Mg₂SiS₄ (space group P-3m1), -2% uniaxial strain parallel to [11-20] / r2SCAN / electron effective mass: 0.34 m_e
Pb₂Mg₂S₃Se (space group Cmm2) / PBEsol / electron effective mass: 0.46 m_e
GeO₂ (space group Pbca) / vdW-DF3-opt1 / electron effective mass: 0.22 m_e
CTe₂ (space group R-3m) / GLLB-SC / electron effective mass: 0.96 m_e
cubic CaSiO₃ perovskite, pressurized to 3 GPa / AM05 / electron effective mass: 0.40 m_e
SiTe (space group Cmc2₁) / TASK (remark: doubtful) / electron effective mass: 0.54 m_e
CdB₂O₄ (space group I4/m), cell parameters taken from MgB₂O₄ / mTASK / electron effective mass: 0.61 m_e
F (space group Fmmm), pressurized to 4 GPa / rev-vdW-DF2 / electron effective mass: 1.20 m_e
C₇H₈S (space group P2₁) / SCC-DFTB+LJ (tight binding) (remark: doubtful) / electron effective mass: 8.38 m_e
Ga₂InY₂N₅ (space group I4mm) / r2SCAN / electron effective mass: 0.30 m_e
SnTl₂SeTe (space group P2₁/m) / BLYP / electron effective mass: 0.20 m_e
wurtz-stannite GaCd₂AgS₄, -1.5% biaxial strain parallel to (001) / r2SCAN / electron effective mass: 0.17 m_e
GaAl5P4Sb2 (space group Cm), on the lattice of GaAl5P4As2 / r2SCAN / electron effective mass: 0.34 m_e
C₆H₂F₄O₂ (space group P2₁/c), +3% biaxial strain parallel to (010) / rVV10 / electron effective mass: 0.62 m_e
Ta₂AlScO₈ (space group P2) / PBEsol / electron effective mass: 1.82 m_e
ZrO₂ (space group P4₂/nmc), [100]–[001] shear strain: +0.75% / TASK / electron effective mass: 0.86 m_e